KZr2(PO4)3 (R-3c) | DFT-r2SCAN | rms vibrational amplitude of potassium along a single axis at T = 298 K 0.202 angstrom | rms vibrational amplitude of zirconium along a single axis at T = 298 K 0.067 angstrom | rms vibrational amplitude of phosphorus along a single axis at T = 298 K 0.074 angstrom | rms vibrational amplitude of oxygen along a single axis at T = 298 K 0.121 angstrom
Co$_{2}$Ge (Pnma, #62) | DFT-r2SCAN | rms vibrational amplitude of cobalt along a single axis at T = 298 K 0.073 angstrom | rms vibrational amplitude of germanium along a single axis at T = 298 K 0.072 angstrom